DFT results

HgZn5S6 (Pm)
functional: PET-OMat-S (machine-learned potential)
remark: without LO-TO splitting
maximum zone-center phonon frequency (no LO-TO splitting): 326 cm^-1

SiH (P-3m1), (0001) biaxial strain, ε = -2%
functional: rev-vdW-DF2
remark: without LO-TO splitting
maximum zone-center phonon frequency (no LO-TO splitting): 2123 cm^-1

HfZrTi2Si4 (Pm), -1% biaxial strain in the (001) plane
functional: PET-OMat-S (machine-learned potential)
energy difference ΔE with respect to the unstrained lattice: 2.732 meV/atom
average in-plane stress (σ_xx + σ_yy)/2 (tensile > 0): -2.712 GPa

Mg2ZnO3 (I4/mmm), +4.5% shear deformation between [001] and [110]
functional: HSE06@PBE
calculated direct band gap: 4.914 eV